DFT results

gaseous AlCl(NEtMe)⁻ (anion of: chloro(ethylmethylamido)aluminium) was studied in ωB97M-V//ωB97X-D3(BJ), where its lowest-energy spin multiplicity equals 1. gaseous CoO⁻ (anion of: cobalt monoxide) was studied in ωB97M-V//ωB97X-D3(BJ) (remark: a ground state's spin is unsure), where its lowest-energy spin multiplicity equals 5.